DFT results

Fe3CoPt4 (P4/mmm)
functional: r2SCAN
E_form: -0.3 eV/atom

Al3NiPt (No. 156)
functional: r2SCAN
length of lattice vector a: 4.117 Å
c lattice constant: 5.032 Å
density ρ: 7.527 g/cc
average nearest-neighbor distance: 2.467 Å
average distance from Ni to its 11 nearest neighbors: 2.607 Å

Sn2TiZr2Se10 (No. 12)
functional: HSE06+D3
computed bandgap: 0.8 eV

SnAg3 (No. 44), (100) surface plane, film 9.4 angstroms in thickness
functional: HISS
computed bandgap: 0.0 eV
experimental value: bulk SnAg3 (Pmmn): band gap 0 eV (a metal, no gap)

Ni3PtSi4 (No. 11), (010) surface plane, film 8.5 angstroms in thickness
functional: r2SCAN+rVV10
vacuum work function: 4.8 eV

Cd4MgS3Se2 (No. 160), (11-20) surface plane, film 8.3 angstroms in thickness
functional: r2SCAN+D3(BJ)
computed bandgap: 2.2 eV

Sn7Co2La3 (No. 10), Pt replacing Co (PtCo), 1-in-4 replacement
functional: HSE06
substitution energy: -2.1 eV

ZnMnCr2F8 (No. 12)
functional: PBEsol
remark: not the ground state
volume: 13 Å^3/atom

BeMgSi2As3P (No. 1)
functional: HSE06
computed bandgap: 1.8 eV

ZnMgSSe (No. 186), neutral Mg vacancy defect (VMg), 32-atom supercell, elemental reference states
functional: PET-OMat-S (machine-learned potential)
E_form: 5.2 eV

YScAsTe (R3m)
functional: r2SCAN
volume: 25 Å^3/atom

Co4ScY3Mg6 (No. 8)
functional: HSE06
density of states within about 0.4 eV of the Fermi energy: 0.369 states/eV per atom